{"formula": "Al(111) with 3.6 I per nm² on its terrace", "case": "etch step *AlI + *I → AlI2(g) (the Al is an adatom, and takes I from the terrace), 1.10 nm² cell", "xc": "r2SCAN+rVV10", "remark": "the saddle may be that of another motion", "Al-I distance at the transition state (a bond that the reaction forms) [Å]": 3.94, "Al-I distance at the transition state (a bond that the reaction breaks, shorter of two) [Å]": 2.67, "Al-I distance at the transition state (a bond that the reaction breaks, longer of two) [Å]": 3.42, "lower bound on the transition state's imaginary frequency [cm-1]": 15}